| formula | space group | functional | volume [Å³/atom] |
|---|---|---|---|
| AgPt2B | Cmmm | PET-MAD-S 1.6 (machine-learned potential) | 14.8 |